DFT results

1. HgIn2PbI2Cl2 in Cm: optPBE-vdW (remark: doubtful: it includes the strain energy of another functional's geometry) ΔH_mix relative to HgIn2PbCl4 (C2/m) and HgIn2PbI4 (C2/m) 10.74 meV atom⁻¹